First-principles data

harmonic transition-state theory on RPBE//rev-vdW-DF2 predicts that the elementary step cyclo[C(C)CHCHCHCH]* → cyclo[C(C)CCHCHCH]* + H* on the Ru(0001) surface has a log10 of the forward rate constant in s⁻¹ at 200 °C of 5.0, a log10 of the forward rate constant in s⁻¹ at 300 °C of 6.5, a log10 of the forward rate constant in s⁻¹ at 400 °C of 7.5 and a common logarithm of the rate constant of the back reaction in s⁻¹ per site, at 300 °C and unit coverages of 8.3.